Simulation summary

With vdW-DF-C09, we obtain for a (010)-oriented monoclinic Au₂Ag₇Ga₂ surface [C2/m] (thickness t = 12.0 Å) a theoretical E_gap of 0.0 eV.

Calculations on a (110)-oriented tetragonal TiAu₃Zn₂ surface [P4/mmm] (thickness t = 4.3 Å) with HSE06 yield a theoretical E_gap of 0.0 eV.

Calculations on a (110)-cut slab of Cu₄Al (thickness ≈ 12 Å, indexed as {210} in the underlying cubic cell) with HISS yield a theoretical E_gap of 0.0 eV.

With SOGGA11, we obtain for monoclinic Be₂Si₂AsP₃ [Pm] a theoretical E_gap of 0.0 eV.